We ran PBE+D3 on InGaSb2 (space group P3m1) (+2% uniaxial strain along [11-20], other dimensions held) and found that its calculated energy band gap is 0.0 eV. Measurements on unstrained Ga0.5In0.5Sb (alloy, F-43m) find a band gap of 0.34 eV.

We ran PBE on FeSb<sub>2</sub> (space group Pnnm, No. 58) and found that its formation energy from the elements is 0.0 eV/atom. In experiments on FeSb2 (Pnnm), the formation enthalpy is -0.0522 eV/atom (298 K).